* Ir12FeCo2 (I4/m): r2SCAN average volume per atom 13.8 Å³ per atom
* Li₂CdSiS₂Se₂ (Pc): LDA (remark: doubtful: it includes the strain energy of another functional's geometry) energy relative to the ordered Fmm2 structure -3.697 meV/atom
* Ta₄BC (P4/mbm): HSE12s average volume per atom 13.2 Å³ per atom
* ScB₄N₅ (I4̄): r2SCAN bulk modulus 301 GPa